Simulation summary

| Compound | Symmetry | Theory | Result |
|---|---|---|---|
| Ba3Ni2FeO8 | P21/m | r2SCAN+U | density 6.12 g/cm³; energy above competing phases 79 meV/atom; states at Fermi level 0.05 per eV per atom |
| Ba2MgCoO6 | Fm-3m | r2SCAN | density 6.05 g/cm³; energy above competing phases 130 meV/atom; cohesive energy 4.87 eV/atom |